DFT results

[r²SCAN+U] SrLaMnO4 in Cmcm: Fermi-level DOS projected onto Sr 4d orbitals (per eV per Sr atom) = 0.012, Fermi-level DOS projected onto La 5d orbitals (per eV per La atom) = 0.015, Fermi-level DOS projected onto La 4f orbitals (per eV per La atom) = 0.007, Fermi-level DOS projected onto Mn 3d orbitals (per eV per Mn atom) = 0.42, Fermi-level DOS projected onto O 2p orbitals (per eV per O atom) = 0.12
[DFT-r2SCAN] Zr3C2 in R-3m: Fermi-level DOS projected onto Zr 4d orbitals (per eV per Zr atom) = 0.59, Fermi-level DOS projected onto C 2p orbitals (per eV per C atom) = 0.067
[DFT-r2SCAN] Sc4AuAsTe2 in P2/m: Fermi-level DOS projected onto Sc 3d orbitals (per eV per Sc atom) = 1.00, Fermi-level DOS projected onto Au 5d orbitals (per eV per Au atom) = 0.057, Fermi-level DOS projected onto As 4s orbitals (per eV per As atom) = 0.004, Fermi-level DOS projected onto As 4p orbitals (per eV per As atom) = 0.059, Fermi-level DOS projected onto Te 5s orbitals (per eV per Te atom) = 0.007, Fermi-level DOS projected onto Te 5p orbitals (per eV per Te atom) = 0.099
[DFT-r2SCAN] V5W5Si6 in Cm: Fermi-level DOS projected onto V 3d orbitals (per eV per V atom) = 1.14, Fermi-level DOS projected onto W 5d orbitals (per eV per W atom) = 0.64, Fermi-level DOS projected onto Si 3p orbitals (per eV per Si atom) = 0.093
[DFT-r2SCAN] W2RhB2 in Immm: Fermi-level DOS projected onto W 5d orbitals (per eV per W atom) = 0.47, Fermi-level DOS projected onto Rh 4d orbitals (per eV per Rh atom) = 0.49, Fermi-level DOS projected onto B 2p orbitals (per eV per B atom) = 0.072
[DFT-r2SCAN] La2Pt2Au in P4/mbm: Fermi-level DOS projected onto La 5d orbitals (per eV per La atom) = 1.03, Fermi-level DOS projected onto La 4f orbitals (per eV per La atom) = 0.092, Fermi-level DOS projected onto Pt 5d orbitals (per eV per Pt atom) = 0.14, Fermi-level DOS projected onto Au 5d orbitals (per eV per Au atom) = 0.051
[DFT-r2SCAN] Y2Ag3Sn in Fmmm: Fermi-level DOS projected onto Y 4d orbitals (per eV per Y atom) = 0.93, Fermi-level DOS projected onto Ag 4d orbitals (per eV per Ag atom) = 0.051, Fermi-level DOS projected onto Sn 5s orbitals (per eV per Sn atom) = 0.021, Fermi-level DOS projected onto Sn 5p orbitals (per eV per Sn atom) = 0.51
[DFT-r2SCAN] Ca3Pd4Ga4 in I-43m: Fermi-level DOS projected onto Ca 3d orbitals (per eV per Ca atom) = 0.19, Fermi-level DOS projected onto Pd 4d orbitals (per eV per Pd atom) = 0.12, Fermi-level DOS projected onto Ga 4s orbitals (per eV per Ga atom) = 0.044, Fermi-level DOS projected onto Ga 4p orbitals (per eV per Ga atom) = 0.30
[DFT-r2SCAN] La8CoPt2 in C2/m: Fermi-level DOS projected onto La 5d orbitals (per eV per La atom) = 0.88, Fermi-level DOS projected onto La 4f orbitals (per eV per La atom) = 0.091, Fermi-level DOS projected onto Co 3d orbitals (per eV per Co atom) = 0.22, Fermi-level DOS projected onto Pt 5d orbitals (per eV per Pt atom) = 0.10
[DFT-r2SCAN] ScMn2Pd9 in P4/mmm: Fermi-level DOS projected onto Sc 3d orbitals (per eV per Sc atom) = 0.33, Fermi-level DOS projected onto Mn 3d orbitals (per eV per Mn atom) = 0.20, Fermi-level DOS projected onto Pd 4d orbitals (per eV per Pd atom) = 0.69
[DFT-r2SCAN] Sr3Zn2Si4 in C2/m: Fermi-level DOS projected onto Sr 4d orbitals (per eV per Sr atom) = 0.34, Fermi-level DOS projected onto Zn 3d orbitals (per eV per Zn atom) = 0.005, Fermi-level DOS projected onto Si 3p orbitals (per eV per Si atom) = 0.14
[DFT-r2SCAN] CuAuGa2 in Imm2: Fermi-level DOS projected onto Cu 3d orbitals (per eV per Cu atom) = 0.088, Fermi-level DOS projected onto Au 5d orbitals (per eV per Au atom) = 0.075, Fermi-level DOS projected onto Ga 4s orbitals (per eV per Ga atom) = 0.085, Fermi-level DOS projected onto Ga 4p orbitals (per eV per Ga atom) = 0.27
[DFT-r2SCAN] La2Pd4ZnSn3 in P-4m2: Fermi-level DOS projected onto La 5d orbitals (per eV per La atom) = 0.94, Fermi-level DOS projected onto La 4f orbitals (per eV per La atom) = 0.092, Fermi-level DOS projected onto Pd 4d orbitals (per eV per Pd atom) = 0.26, Fermi-level DOS projected onto Zn 3d orbitals (per eV per Zn atom) = 0.008, Fermi-level DOS projected onto Sn 5s orbitals (per eV per Sn atom) = 0.038, Fermi-level DOS projected onto Sn 5p orbitals (per eV per Sn atom) = 0.59
[DFT-r2SCAN] V4InGeC2 in P-6m2: Fermi-level DOS projected onto V 3d orbitals (per eV per V atom) = 0.91, Fermi-level DOS projected onto In 5s orbitals (per eV per In atom) = 0.007, Fermi-level DOS projected onto In 5p orbitals (per eV per In atom) = 0.11, Fermi-level DOS projected onto Ge 4s orbitals (per eV per Ge atom) = 0.009, Fermi-level DOS projected onto Ge 4p orbitals (per eV per Ge atom) = 0.21, Fermi-level DOS projected onto C 2p orbitals (per eV per C atom) = 0.050
[DFT-r2SCAN] Sc3Al4 in Immm: Fermi-level DOS projected onto Sc 3d orbitals (per eV per Sc atom) = 0.81, Fermi-level DOS projected onto Al 3p orbitals (per eV per Al atom) = 0.21
[DFT-r2SCAN] YSc2Mg8 in C2/m: Fermi-level DOS projected onto Y 4d orbitals (per eV per Y atom) = 1.28, Fermi-level DOS projected onto Sc 3d orbitals (per eV per Sc atom) = 1.57